DFT results

Within r2SCAN meta-GGA, CaZn7O8 in P3m1 (+2.25% biaxial strain in the (10-10) plane, other dimensions held) is found to have a total energy per atom referenced to zero strain of 11.05 meV atom⁻¹ and a mean in-plane stress (negative in compression) of 6.086 GPa. Within r2SCAN meta-GGA, monoclinic Ba3Sr3S2Se4 in No. 5 is found to have a crystallographic density D_x of 4.478 g/cm³, a ⟨d_NN⟩ of 3.139 Å, an a of 7.824 Å, a unit-cell edge length b of 13.57 Å, a c-axis length of 7.820 Å and an interaxial angle β in the conventional cell of 109.5 degrees. perovskite KTaO3 (strained +3.6% in shear between [110] and [001]) was studied in DFT (PBEsol), where its ⟨d_NN⟩ equals 2.151 Å, its minimum first-shell distance around O equals 1.993 Å and its distance from O to its farthest first-shell neighbor equals 1.993 Å. tetragonal CaMg2Ni2 in No. 139 was studied in r2SCAN meta-GGA, where its resistivity ρ at 300 K equals 11.4 μΩ·cm. Within MACE-MPA-0 (machine-learned potential), CrIr5 in Cmmm (on the lattice of CrCu5) is found to have a lowest ω_opt(Γ) (< 0 if imaginary) of 141.7 cm^-1. monoclinic CuAgGa2Br8 in No. 5 was studied in r²SCAN+D3(BJ) (remark: without LO-TO splitting), where its highest-frequency Γ mode without LO–TO splitting equals 277 cm^-1. Within PBEsol+DMFT, tetragonal FeGe2 in No. 140 (3 GPa) is found to have a highest long-lived on-site d-electron moment in the paramagnetic (PM) phase of 0.849 Bohr magnetons, a largest instantaneous d-shell magnetic moment of 1.854 Bohr magnetons and a quasiparticle mass enhancement of 2.428. tetragonal SrCdSn2P4 in No. 82 was studied in DFT (PBEsol), where its V/N equals 27.6 Å³ per atom.